* CH3CH2CH2CH3 adsorbate on Ir(100): optB88-vdW//rev-vdW-DF2 (remark: the same calculation in rev-vdW-DF2 missed its lab check on binding energies) harmonic free energy of adsorption at 10 Pa (200 °C) 0.45 eV, harmonic free energy of adsorption at 10 Pa (300 °C) 0.68 eV, harmonic free energy of adsorption at 10 Pa (400 °C) 0.91 eV